Calculated properties

| crystal | symmetry | system | theory | remark | result |
|---|---|---|---|---|---|
| β-Si3N4 | P63/m | O on N's site, on the N site with 3 Si neighbours at a mean 1.74 Å, net spin 1 μB at charge -2 and 0 μB at charge -3, in a metastable form at charge -3 | r²SCAN + one-dimensional multiphonon theory with HSE06 coupling | it has rearranged away from the named sites; one charge is never the lowest (negative U); the repulsion is overstated; such values missed their lab check badly, and real capture can be far faster | direct multiphonon capture cross-section at 300 K (electron capture at charge -2) 4.3e-21 cm² |
| reaction SiHFCl2⁺(g) → SiHCl2⁺(g) + F(g) | - | - | ωB97M-V//ωB97X-D3(BJ) | not checked against measurements | dissociation energy at 0 K 2.81 eV |